- tetragonal BaAg$_2$O$_2$ (I4$_1$/amd, no. 141): GGA-PBEsol E$_{form}$ -1.15 eV atom⁻¹
- trigonal Eu$_2$SiN$_2$O$_2$ (P$\bar{3}$m1, no. 164), external pressure of 2 GPa: r²SCAN net spin moment 1.71 μ_B/atom
- stannite-type CuMn$_2$InSe$_4$ (I$\bar{4}$2m, no. 121), under uniaxial strain of -0.5% in the [110] direction: HSE V/N 25.3 A^3/atom
- Li3POSe3 (Cm): SevenNet-0 (machine-learned potential) lowest optical phonon frequency at Γ (imaginary shown as negative) 52.15 cm⁻¹
- MnPt3Ni12 (P4/mmm): WC net spin moment 0.72 μ_B/atom
- tetragonal Nb$_5$W$_4$Ta (P4/mmm, no. 123): GGA-PBEsol (remark: doubtful) G$_{Hill}$ 71.18 GPa, E$_{Hill}$ 193.9 GPa, C$_{44}$ 57.75 GPa, Poisson's ratio (Voigt–Reuss–Hill average) 0.362, longitudinal acoustic velocity (polycrystalline average) 4.900 km/s, isotropic aggregate V$_S$ 2.277 km/s
- trigonal BeZn$_2$Se$_2$Te (P3m1, no. 156): HSE calculated lowest direct band-gap energy E$_{dir}$ 1.688 eV, hole eff. mass (directional harmonic avg.) 0.334 m0
- orthorhombic Fe$_5$Pt$_4$Pd (Pmmm, no. 47): r²SCAN net spin moment 1.74 μ_B/atom
- Sn2Ta2O7 (C2/m), +2% biaxial strain in the (001) plane: r²SCAN m$_e$* 1.05 m0
- MgSnZn2O4 (P2/m): r²SCAN m$_e$* 0.45 m0
- Ti3Cr2C2N3 (R3m): SCAN+rVV10 D(E) averaged from about 0.2 eV below to about 0.2 eV above E$_F$ 0.318 states/eV per atom, spin polarisation of the electronic states near the Fermi level 18.76 %, largest local magnetic moment (spin contribution) 2.636 Bohr magnetons
- Mg2CdZnO4 (Cmmm): SCAN (remark: doubtful: it includes the strain energy of another functional's geometry) E$_{form}$ -2.16 eV atom⁻¹
- orthorhombic MoPt$_3$ (Pmmm, no. 47): MACE-MPA-0 (machine-learned potential) K$_0$ 283 GPa
- CoNi3SiGe (P3m1), at 3 GPa: r²SCAN D(E) averaged from about 0.2 eV below to about 0.2 eV above E$_F$ 0.552 states/eV per atom
- La6UO12 (R-3), +1.5% biaxial strain in the (0001) plane, other dimensions held: HSE calculated lowest direct band-gap energy E$_{dir}$ 3.770 eV, hole eff. mass (directional harmonic avg.) 3.263 m0
- TlGaSSe (P3m1): r²SCAN+D3(BJ) V/N 25.7 A^3/atom
- tetragonal Cr$_2$Mn$_3$Al (P4/mmm, no. 123), external pressure of 2.5 GPa: r²SCAN V/N 11.1 A^3/atom
- tetragonal MnGe$_2$ (I4/mmm, no. 139): PBEsol+SOC net spin moment 0.33 μ_B/atom
- orthorhombic LiMgFeO$_3$ (Imm2, no. 44): r²SCAN0 net spin moment 0.00 μ_B/atom
- UBi (Fm-3m): DFT-LDA K$_0$ 77 GPa
- tetragonal La$_2$FeGaC (P4/mmm, no. 123): r²SCAN+rVV10 V/N 21.5 A^3/atom
- tetragonal CdSnMg$_2$Te$_4$ (I$\bar{4}$, no. 82): GGA-PBEsol hole eff. mass (directional harmonic avg.) 0.550 m0, median of the optical transition energies 3.804 eV
- ThSeF2 (Pmmn): SevenNet-l3i5 (machine-learned potential) V/N 17.6 A^3/atom
- monoclinic HfZrSTeSe$_2$ (Pm, no. 6), under biaxial strain of -2.25% in the (100) plane: r²SCAN+D3(BJ) D(E) averaged from about 0.2 eV below to about 0.2 eV above E$_F$ 0.098 states/eV per atom, energy relative to the unstrained structure 11.59 meV atom⁻¹, average in-plane normal stress (+ tensile, − compressive) -3.060 GPa
- orthorhombic Cu$_2$TiSeTe$_2$ (Cmc2$_1$, no. 36): HSE calculated lowest direct band-gap energy E$_{dir}$ 0.540 eV
- tetragonal Sb$_2$CrO$_2$S$_3$ (I4/mmm, no. 139), ferromagnetic order: HSE net spin moment 0.28 μ_B/atom
- tetragonal AuGaTe$_2$ (I$\bar{4}$2d, no. 122): AM05 E$_{form}$ -0.20 eV atom⁻¹
- orthorhombic Mn$_3$PtPdNi$_7$ (Fmmm, no. 69): GGA-PBEsol E$_{form}$ -0.12 eV atom⁻¹
- tetragonal lanthanum niobate (LaNbO$_4$) (I4$_1$/amd, no. 141): r²SCAN C$_{33}$ 252.3 GPa, C$_{44}$ 32.10 GPa, Poisson's ratio (Voigt–Reuss–Hill average) 0.359, longitudinal acoustic velocity (polycrystalline average) 5.756 km/s, isotropic aggregate V$_S$ 2.701 km/s, θ$_D$ from elastic constants 355.8 K
- cubic AgCr$_4$MnSe$_8$ (F$\bar{4}$3m, no. 216): PET-OMat-S (machine-learned potential) E$_{form}$ -0.49 eV atom⁻¹
- triclinic InGa$_2$BP$_4$ (P1, no. 1): PET-OMAD-S (machine-learned potential) V/N 19.0 A^3/atom
- monoclinic SnS$_3$ (P2$_1$/m, no. 11), external pressure of 1.5 GPa: DFT-LDA V/N 20.8 A^3/atom